YAlSi2O7 [C2, No. 5]
functional: r²SCAN
remark: doubtful
harmonic mean of the directional hole effective masses: 2.551 m_0